Simulation summary

When solid C18H45B3N6 (SMILES CC(C)N(B1NB(N(C(C)C)C(C)C)NB(N(C(C)C)C(C)C)N1)C(C)C) (molecular crystal, C1c1, 2 formula units per primitive cell) is calculated with rev-vdW-DF2, the mean B-N bond length is 1.445 Å, the shortest intermolecular B-H contact is 2.73 Å, the shortest intermolecular H-H contact is 2.06 Å and the shortest intermolecular C-H contact is 2.77 Å.